DFT results

1. monoclinic zirconia, Ta–La complex (Ta_Zr–La_Zr), lowest formation energy configuration for each q: HSE06 (remark: the supercell may bias an open shell's anisotropy; not checked against measurements) formation energy relative to the unstrained crystal at -1.5% hydrostatic volume strain, charge -1, Fermi energy at the valence band edge 202 meV, formation energy relative to the unstrained crystal at +1.5% hydrostatic volume strain, charge -1, Fermi energy at the valence band edge -202 meV, change in defect formation energy at +2% biaxial strain in the (001) plane for charge state -1, with the Fermi level at the VBM -429 meV, strain-induced shift in formation energy for charge state q = -1 with EF at the valence band maximum, uniaxial stress along [100], ε = -1% 96 meV, strain-induced shift in formation energy for charge state q = -1 with EF at the valence band maximum, uniaxial stress along [100], ε = +1% -102 meV
2. ordered Hf0.5Zr0.5O2 (space group Pc, No. 7), H–C complex (H_i–C_O), at an O site coordinated by 2 Hf and 2 Zr (mean distance 2.19 Å), magnetic moment 1 μB in charge state -2 and 0 μB in charge state -3, metastable configuration in charge state -2: HSE06 (remark: one charge is never the lowest (negative U); the host also self-traps holes; such values missed their lab check) full width at half maximum of the emission band at 0 K for hole capture at charge -3 0.49 eV
3. α-cristobalite SiO2(101) slab with 4.9 single Si–OH groups per square nanometer of surface, reaction O-Zr(NMe2)3* + N2H4 → O-Zr(NMe2)2(NHNH2)* + HNMe2 (co-reactant's ligand exchange; following O-H* + Zr(NMe2)4 → O-Zr(NMe2)3* + HNMe2; the grafted Zr is bonded to one O and one OH of the surface), simulation cell of area 1.63 nm²: RPBE//r²SCAN+rVV10 (remark: r2SCAN+rVV10 missed its lab check on barriers; a barrierless path may exist; the starting surface has a lower form) activation energy Ea measured from the adsorbed state 0.67 eV, energy of the transition state with respect to the infinitely separated reactants 0.67 eV
4. diamond cubic silicon (space group Fd-3m, No. 227), Pt–Bi complex (Pt_Si–Bi_Si), charge 0, spin 1/2, about Cs symmetry, nucleus: Si with 3 Si at 2.34 Å and 1 Bi at 2.62 Å, 4.34 Å from the atom with the most spin, mean of 2 alike: r²SCAN on HSE06 geometries (remark: the ground state is unsure; the isotropic part lacks core polarization) Si-29 contact hyperfine constant -13.7 MHz, A_dip(²⁹Si) (A∥ = A_iso + 2A_dip) -4.89 MHz
5. alpha-Al2O3 (space group R-3c), Ca on Al's site next to interstitial H, charge -1, spin 1/2, about C1 symmetry, nucleus: O with 3 Al at 1.84 to 1.92 Å, 1 H at 2.00 Å and 1 Ca at 2.29 Å, 2.0 Å from the atom with the most spin: r²SCAN on HSE06 geometries (remark: this charge is never the stable one; in a test radical the isotropic part was over 25% off the all-electron value) isotropic ¹⁷O hyperfine constant A_iso -55.1 MHz, A_dip(¹⁷O) (A∥ = A_iso + 2A_dip) -14.1 MHz
6. amorphous 5:1:6 indium-gallium-zinc oxide, O atom (neighbours Ga at 1.85 Å (which has 4 O), Zn at 1.97 Å (4 O), Zn at 2.10 Å (4 O), In at 2.24 Å (6 O); 3.59 Å from the defect) at an O vacancy (charge 0; the missing O was bonded to 2 In and 2 Zn; nearest metals In at 1.8 Å, In at 1.9 Å, Zn at 2.0 Å, Zn at 2.6 Å and Ga at 3.7 Å): r2SCAN (remark: not checked against measurements; a learned potential made the glass; with the core hole its sign may differ) initial-state O 1s core-level binding energy shift relative to the O average in the defect-free film 0.59 eV, initial-state O 1s core-level shift (CLS) from the same atom's binding energy in the pristine structure 0.58 eV
7. free-standing (100) nanosheet of β-Ga2O3 (C2/m) containing 6 layers of cations, indexed on a 12.2 × 3.0 × 5.8 Å cell, 2×1 cell, bare, doped with 1 Si for Ga and 1 N for O per 35 Å² cell, dopants in the middle layers: one-shot HSE06 on r²SCAN+rVV10 orbitals and geometries (remark: not checked against measurements) solution energy (taking up α-cristobalite and NH3 and giving off β-Ga2O3 and H2O) 2.155 eV per Si
8. Ti2CN (space group I41/amd, No. 141), interstitial Pd (Pd_i) diffusion, atomically ordered alloy: PBEsol on r²SCAN geometries (remark: not checked against measurements) migration energy along [100] 2.26 eV, migration barrier in all three dimensions 2.56 eV, highest saddle-point energy along the Pd diffusion path relative to bulk Pd 9.92 eV, ΔE (true interstitial − most stable form, on a host atom's site) 1.70 eV, interstitial migration energy Em along a path that never takes a substitutional site 0.55 eV
9. a-In-Ga-O (cation ratio In:Ga = 1:2), In atom (bonded to 6 O at 2.08 to 2.38 Å), quenched structure 8, no defects: r2SCAN (remark: such values missed their lab check, which had only other elements; a learned potential made the glass) quadrupole coupling constant C_Q of ¹¹⁵In 197 MHz, quadrupolar asymmetry 0.87
10. the gas-phase abstraction Ir(EtCp)(CO)2 + H → Ir(cyclo[C(CH2CH2)CHCHCHCH])(CO)2 + H2: ωB97M-V//ωB97X-D3(BJ) (remark: this method missed its lab check on transition metals' reaction enthalpies) enthalpy change of the reaction at 298 K -7.5 kJ/mol, ΔG_rxn (100 °C, 1 bar) -16.7 kJ/mol, ΔG_rxn (200 °C, 1 bar) -19.6 kJ/mol, ΔG_rxn (300 °C, 1 bar) -22.7 kJ/mol, ΔG_rxn (400 °C, 1 bar) -25.9 kJ/mol
11. bare (110) surface of RuAl, ordered monolayer of the thiol C12H10S (R-SH → RS* + ½ H2, R = biphenyl-4-yl), surface density 3.19 molecules per nm², 2 in each cell: rev-vdW-DF2 (remark: not checked against measurements; r2SCAN+rVV10's magnetism here may be an artefact) work function Φ of the uncoated substrate 4.95 eV
12. SiO2/Si(001) interface, added C atom (bonded to 3 H at 1.08 to 1.09 Å and 1 Si at 1.86 Å; 0.7 Å into the amorphous SiO2 from the interface) at a Si dangling bond (backed by three Si, a model of the Pb1 centre) with added CH3 (charge 0; 0.5 Å into the amorphous SiO2 from the interface) in a stack: PBEsol ΔSCF on HSE06 geometries (remark: atoms' shifts narrowly missed their lab check; one small model of the interface) C 1s BE (vs. Si VBM, calibrated to one measured peak) 283.48 eV
13. amorphous InGaZnO4 (cooled at 3 K/ps), O atom (neighbours Ga at 1.96 Å (which has 5 O), Zn at 2.04 Å (4 O), In at 2.09 Å (5 O), In at 2.47 Å (6 O)), defect-free, quenched sample 6, 1 eV broadening, energy scale calibrated to ZnO's measured peak: r²SCAN with half a core hole (remark: not checked against measurements; a learned potential made the glass) cross section at the 1st of 3 maxima in the O K-edge NEXAFS spectrum 1.10 Mb, O K-edge XANES peak height (absolute cross section, 2nd of 3 peaks) 0.98 Mb, O K-edge absorption cross section at the 3rd of 3 peaks 0.80 Mb
14. first transition state in the aqueous oxidation of the Si-P bond of SiH2(OH)-PH2 (a cluster model of phosphorus-doped silicon) by H2O2 with HCl, 3 further explicit waters, etchant at 1 mol/L, its parts already together, multistep oxidation; at this point: Si-O forms and 2 H transfers: B3LYP-D4/C-PCM Si–P(leaving group) distance 2.268 Å, magnitude of the imaginary frequency ν‡ 512 cm^-1, bond-forming Si–O distance 2.212 Å, attack angle relative to the bond to the leaving group 90 degrees
15. SiH2I2 adsorbed on Si-terminated tetragonal WSi2(112) precovered with 4.0 N(CH3)2 per nm², 1.24 nm² cell: rev-vdW-DF2 I–Si bond length in the adsorbate 2.45 Å, Si–H bond length in the adsorbate 1.49 Å
16. a-In-Ga-O (cation ratio In:Ga = 3:1), In atom (bonded to 5 O at 2.04 to 2.26 Å), quenched structure 8, no defects: HSE06 on r²SCAN geometries (remark: such values missed their lab check, which had only other elements; a learned potential made the glass) quadrupole coupling constant C_Q of ¹¹⁵In 204 MHz